First-principles data

RPBE on r2SCAN geometries predicts that substitutional aluminum on an nickel site in a-Zr61Ni39 (mean across local environments, one per site) (remark: not checked against measurements; a learned potential made the glass; some hops differ from the host atom's; only 2 sites gave a value; sites were chosen for an easy hop of the host's atom) has a solute–vacancy binding energy for an adjacent Ni vacancy (positive = attraction) of -0.08 eV.
RPBE on r2SCAN geometries gives Ir on Ni's site in amorphous Ni60Nb40 (mean over sites) (remark: not checked against measurements; a learned potential made the glass; only 2 sites gave a value; sites were chosen for an easy hop of the host's atom) a solute–vacancy binding energy for an adjacent Ni vacancy (positive = attraction) of 0.14 eV and a migration barrier into a neighboring Ni vacancy of 0.36 eV.
r²SCAN predicts that Ru on Ni's site in amorphous Ni60Nb40 (mean over sites) (remark: not checked against measurements; a learned potential made the glass; only 2 sites gave a value; sites were chosen for an easy hop of the host's atom) has a solute–vacancy binding energy for an adjacent Ni vacancy (positive = attraction) of 0.10 eV and a migration barrier into a neighboring Ni vacancy of 0.33 eV.
r²SCAN gives substitutional aluminum on an nickel site in a-Ni55W45 (mean across local environments, one per site) (remark: not checked against measurements; a learned potential made the glass; only 2 sites gave a value; sites were chosen for an easy hop of the host's atom) a solute–vacancy binding energy for an adjacent Ni vacancy (positive = attraction) of -0.11 eV.
r²SCAN gives substitutional rhodium on an nickel site in a-Ni50Ta50 (mean across local environments, one per site) (remark: not checked against measurements; a learned potential made the glass; only 2 sites gave a value; sites were chosen for an easy hop of the host's atom) a solute–vacancy binding energy for an adjacent Ni vacancy (positive = attraction) of 0.23 eV and a migration barrier into a neighboring Ni vacancy of 1.51 eV.
r²SCAN predicts that substitutional copper on an nickel site in a-Ni55W45 (mean across local environments, one per site) (remark: not checked against measurements; a learned potential made the glass; only 1 site gave a value; sites were chosen for an easy hop of the host's atom) has a solute–vacancy binding energy for an adjacent Ni vacancy (positive = attraction) of -0.16 eV and a migration barrier into a neighboring Ni vacancy of 1.78 eV.
r²SCAN gives substitutional tungsten on an nickel site in a-Ni50Ta50 (mean across local environments, one per site) (remark: not checked against measurements; a learned potential made the glass; only 2 sites gave a value; sites were chosen for an easy hop of the host's atom) a solute–vacancy binding energy for an adjacent Ni vacancy (positive = attraction) of 0.19 eV.
r²SCAN gives Au on Ni's site in amorphous Ni50Zr50 (mean over sites) (remark: not checked against measurements; a learned potential made the glass; only 1 site gave a value; sites were chosen for an easy hop of the host's atom) a solute–vacancy binding energy for an adjacent Ni vacancy (positive = attraction) of -0.11 eV and a migration barrier into a neighboring Ni vacancy of 0.40 eV.